Compound	Space group	System	Functional	Result	lab value
tetragonal ZnBAlS4	I-4, No. 82	-	DFT-PBEsol	calculated smallest direct gap 3.037 eV	-
Ba2SrAs2O8	R-3m	-	hybrid DFT (HSE06)	calculated smallest direct gap 6.454 eV	-
monoclinic PbZr2GeS6Se2	Cm, No. 8	under an applied pressure of 3 GPa	PBEsol0	calculated smallest direct gap 1.784 eV	-
monoclinic Sr2GaBiO6 (strontium gallium bismuth oxide)	C2/m, No. 12	at the lattice parameters of Sr2AuBiO6	hybrid DFT (HSE06)	calculated smallest direct gap 1.943 eV	-
wolframite-type indium orthovanadate	-	biaxially strained by +1.5% in the (001) plane	BEEF-vdW	calculated smallest direct gap 1.540 eV	-
rhombohedral AuCN (gold monocyanide)	R3m, No. 160	-	revM06	calculated smallest direct gap 6.279 eV	-
2-manganese tetraphosphide	-	biaxially strained by +1% in the (010) plane	hybrid DFT (HSE06)	calculated smallest direct gap 1.813 eV; energy relative to the unstrained cell 3.527 meV/atom; mean in-plane stress, positive in tension 3.846 GPa	unstrained MnP4 (monoclinic 8-layer (8L), C2/c): band gap 0.28 eV (single crystal, thermal gap, twice the resistivity activation energy, resistivity vs temperature)
tetragonal Cd2GeSe4	I-42m, No. 121	+2.4% biaxial strain parallel to (001), zero out-of-plane strain	hybrid DFT (HSE06)	calculated smallest direct gap 2.233 eV	-
trigonal Al2Cd2Se3Te2	P-3m1, No. 164	-	DD-r2SCANH	calculated smallest direct gap 2.228 eV	-
orthorhombic KGeO2H	Cmcm, No. 63	-	B3PW91	calculated smallest direct gap 5.303 eV	-
tetragonal HfZr2TiO8 (hafnium zirconium titanium oxide)	P-42m, No. 111	biaxially strained by -1% in the (100) plane	hybrid DFT (HSE06)	calculated smallest direct gap 5.155 eV	-
trigonal PtLaSbO6	P312, No. 149	biaxially strained by +1.6% in the (0001) plane	hybrid DFT (HSE06)	calculated smallest direct gap 4.123 eV	-